Computed values

Within r2SCAN meta-GGA, an In atom (bonded to 5 O; 2.50 Å from the defect) (the higher in coupling of 2 such) at an O vacancy holding two H (charge +2; as one H on metal and a hydroxyl; the missing O was bonded to 2 In and 1 Zn; nearest metals In at 2.1 Å, Zn at 2.1 Å, In at 2.2 Å, Ga at 2.9 Å and Zn at 3.4 Å) in InGaZnO<sub>4</sub> (amorphous, quench rate = 3 K/ps) (remark: such values missed their lab check, which had only other elements; a learned potential made the glass) is found to have a C_Q(¹¹⁵In) of 396 MHz and a quadrupole asymmetry parameter η of 0.79.